{"formula": "gas-phase reaction PH2(OEt) → PH + EtOH", "xc": "transition-state theory on ωB97M-V//PBE0-D3(BJ)", "remark": "not checked against measurements; the products need a change of spin", "log10 of the high-pressure-limit rate constant in s⁻¹ at 200 °C": -16.0, "log10 of the high-pressure-limit rate constant in s⁻¹ at 300 °C": -10.7, "log10 of the high-pressure-limit rate constant in s⁻¹ at 400 °C": -7.1}
{"formula": "gas-phase reaction B(NHtBu)3 → B(NH2)(NHtBu)2 + Me2C=CH2", "xc": "transition-state theory on PBE0-D3(BJ)", "remark": "not checked against measurements", "log10 of the high-pressure-limit rate constant in s⁻¹ at 200 °C": -17.8, "log10 of the high-pressure-limit rate constant in s⁻¹ at 300 °C": -12.4, "log10 of the high-pressure-limit rate constant in s⁻¹ at 400 °C": -8.6}
{"formula": "gas-phase reaction GaH2(NiPr2) → GaH + HNiPr2", "xc": "transition-state theory on ωB97M(2)//PBE0-D3(BJ)", "remark": "not checked against measurements", "log10 of the high-pressure-limit rate constant in s⁻¹ at 200 °C": -13.9, "log10 of the high-pressure-limit rate constant in s⁻¹ at 300 °C": -9.1, "log10 of the high-pressure-limit rate constant in s⁻¹ at 400 °C": -5.7}
{"formula": "gas-phase reaction SnH3(NiPr2) → SnH3(NHiPr) + propene", "xc": "transition-state theory on r2SCAN-D4//PBE0-D3(BJ)", "remark": "not checked against measurements", "log10 of the high-pressure-limit rate constant in s⁻¹ at 200 °C": -13.4, "log10 of the high-pressure-limit rate constant in s⁻¹ at 300 °C": -8.7, "log10 of the high-pressure-limit rate constant in s⁻¹ at 400 °C": -5.4}
{"formula": "gas-phase reaction AlH2(iPr) → AlH3 + propene", "xc": "transition-state theory on PBE0-D3(BJ)", "remark": "not checked against measurements; the saddle lies below the separated products", "log10 of the high-pressure-limit rate constant in s⁻¹ at 200 °C": 0.7, "log10 of the high-pressure-limit rate constant in s⁻¹ at 300 °C": 2.8, "log10 of the high-pressure-limit rate constant in s⁻¹ at 400 °C": 4.3}
{"formula": "the gas-phase reaction GeH3(OH) → GeH2 + H2O", "xc": "transition-state theory on ωB97M(2)//PBE0-D3(BJ)", "remark": "not checked against measurements", "log10 of the high-pressure-limit rate constant in s⁻¹ at 200 °C": -14.2, "log10 of the high-pressure-limit rate constant in s⁻¹ at 300 °C": -9.3, "log10 of the high-pressure-limit rate constant in s⁻¹ at 400 °C": -5.9}
{"formula": "gas-phase reaction SiMe3Et → SiHMe3 + C2H4", "xc": "transition-state theory on r2SCAN-D4//PBE0-D3(BJ)", "remark": "not checked against measurements", "log10 of the high-pressure-limit rate constant in s⁻¹ at 200 °C": -27.3, "log10 of the high-pressure-limit rate constant in s⁻¹ at 300 °C": -20.2, "log10 of the high-pressure-limit rate constant in s⁻¹ at 400 °C": -15.3}
{"formula": "gas-phase reaction SiH3(NMe2) → SiH4 + MeN=CH2", "xc": "transition-state theory on ωB97M-V//PBE0-D3(BJ)", "remark": "not checked against measurements", "log10 of the high-pressure-limit rate constant in s⁻¹ at 200 °C": -23.3, "log10 of the high-pressure-limit rate constant in s⁻¹ at 300 °C": -16.9, "log10 of the high-pressure-limit rate constant in s⁻¹ at 400 °C": -12.4}
{"formula": "the gas-phase reaction P(NHtBu)3 → P(NH2)(NHtBu)2 + Me2C=CH2", "xc": "transition-state theory on PBE0-D3(BJ)", "remark": "not checked against measurements", "log10 of the high-pressure-limit rate constant in s⁻¹ at 200 °C": -17.1, "log10 of the high-pressure-limit rate constant in s⁻¹ at 300 °C": -11.7, "log10 of the high-pressure-limit rate constant in s⁻¹ at 400 °C": -7.9}
{"formula": "gas-phase reaction InH2(NHtBu) → InH2(NH2) + Me2C=CH2", "xc": "transition-state theory on ωB97M-V//PBE0-D3(BJ)", "remark": "not checked against measurements", "log10 of the high-pressure-limit rate constant in s⁻¹ at 200 °C": -18.1, "log10 of the high-pressure-limit rate constant in s⁻¹ at 300 °C": -12.6, "log10 of the high-pressure-limit rate constant in s⁻¹ at 400 °C": -8.6}
{"formula": "gas-phase reaction Sn(iPr)(NMe2)3 → SnH(NMe2)3 + propene", "xc": "transition-state theory on r2SCAN-D4//PBE0-D3(BJ)", "remark": "not checked against measurements", "log10 of the high-pressure-limit rate constant in s⁻¹ at 200 °C": -17.5, "log10 of the high-pressure-limit rate constant in s⁻¹ at 300 °C": -12.1, "log10 of the high-pressure-limit rate constant in s⁻¹ at 400 °C": -8.2}
{"formula": "gas-phase reaction SiH3(OiPr) → SiH3(OH) + propene", "xc": "transition-state theory on PBE0-D3(BJ)", "remark": "not checked against measurements", "log10 of the high-pressure-limit rate constant in s⁻¹ at 200 °C": -13.4, "log10 of the high-pressure-limit rate constant in s⁻¹ at 300 °C": -8.7, "log10 of the high-pressure-limit rate constant in s⁻¹ at 400 °C": -5.4}
{"formula": "the gas-phase reaction BCl2(OiPr) → BHCl2 + Me2CO", "xc": "transition-state theory on PBE0-D3(BJ)", "remark": "not checked against measurements", "log10 of the high-pressure-limit rate constant in s⁻¹ at 200 °C": -9.3, "log10 of the high-pressure-limit rate constant in s⁻¹ at 300 °C": -5.3, "log10 of the high-pressure-limit rate constant in s⁻¹ at 400 °C": -2.5}
{"formula": "gas-phase reaction Si(NMe2)4 → SiH(NMe2)3 + MeN=CH2", "xc": "transition-state theory on ωB97M(2)//PBE0-D3(BJ)", "remark": "not checked against measurements", "log10 of the high-pressure-limit rate constant in s⁻¹ at 200 °C": -24.3, "log10 of the high-pressure-limit rate constant in s⁻¹ at 300 °C": -17.7, "log10 of the high-pressure-limit rate constant in s⁻¹ at 400 °C": -13.1}
{"formula": "gas-phase reaction Mo(NEtMe)4 → MoH(NEtMe)3 + MeN=CHMe", "xc": "transition-state theory on ωB97M-V//PBE0-D3(BJ)", "remark": "not checked against measurements; the saddle lies below the separated products; a ground state's spin is unsure; the products need a change of spin", "log10 of the high-pressure-limit rate constant in s⁻¹ at 200 °C": -0.3, "log10 of the high-pressure-limit rate constant in s⁻¹ at 300 °C": 2.1, "log10 of the high-pressure-limit rate constant in s⁻¹ at 400 °C": 3.8}
{"formula": "the gas-phase reaction TeH(CF3) → Te + CHF3", "xc": "transition-state theory on ωB97M(2)//PBE0-D3(BJ)", "remark": "not checked against measurements; the products need a change of spin", "log10 of the high-pressure-limit rate constant in s⁻¹ at 200 °C": -9.8, "log10 of the high-pressure-limit rate constant in s⁻¹ at 300 °C": -5.8, "log10 of the high-pressure-limit rate constant in s⁻¹ at 400 °C": -3.0}